At the one-shot HSE06 on r2SCAN+rVV10 orbitals and geometries level, a polar o-phase (Pca21) HfO2 (110) film with 12 layers of metal ions and vacuum on both sides (polar axis c, bare) (remark: not checked against measurements; the k-mesh can miss a band edge) shows an ionization energy averaged over both surfaces of 6.60 eV, a depth of the conduction band minimum below the vacuum level, averaged over both faces of 1.38 eV and a calculated energy gap (counting any surface states) of 5.22 eV.

According to one-shot HSE06 on r2SCAN+rVV10 orbitals and geometries, a vacuum-separated Hf0.5Zr0.5O2 (110) slab containing 3 cation planes and constructed from the nonpolar orthorhombic structure (space group Pbcn) (indexed on a 5.0 × 5.7 × 5.2 Å cell, Hf and Zr in alternate planes, bare) (remark: not checked against measurements; the k-mesh can miss a band edge) has an ionization energy averaged over both surfaces of 7.46 eV, a depth of the conduction band minimum below the vacuum level, averaged over both faces of 1.65 eV and a calculated energy gap (counting any surface states) of 5.80 eV.

At the one-shot HSE06 on r2SCAN+rVV10 orbitals and geometries level, a free-standing (011) film of 8 cation layers cut from polar orthorhombic (Pca21) ZrO2 (polar axis c, with 3 H2O taken up on each face per 38 Å² cell) (remark: this method missed its lab check; sensitive to the arrangement of H; the k-mesh can miss a band edge) shows an ionisation energy I from bulk E_v at the surface with positive bound charge of 6.41 eV and an E_vac − E_VBM(bulk) at the negative polar surface of 8.47 eV.